Compound & Case & Functional & Remark & Lowest temperature of the ALD window (scanned from 50 to 400 °C) [°C] \\
\hline
two-step Ir-on-Ir(100) thermal ALD (pulse order [CpIr(CO)2] → H2) & doses: 10 Pa for 2 s then 100 Pa for 10 s, with 5 s purges & a mean-field microkinetic model on optB88-vdW//rev-vdW-DF2 (worse than guessing on published processes) & this model missed its lab check; the precursor already loosens a ligand as it lands; the model has no sink for the precursor's carbon, so any that stays limits growth; the window has gaps & 175 \\